Formula & Space group & System & Theory & Surface formation energy [J/m2] \\
\hline
MgTa₄Rh₅(110) surface & P4/mmm & 8.2 Å thick film & SevenNet-l3i5 (machine-learned potential) & 1.43 \\
Ti₂NbGe₆(001) surface & C222 & 13.5 Å thick film & r2SCAN & 1.68 \\
FeRh2Pt & I-4m2 & (100) surface, 7.6 Å film & r2SCAN & 2.37 \\
CaPtH₄(100) surface & Immm & 5.8 Å thick film & PET-MAD-S 1.6 (machine-learned potential) & 0.69 \\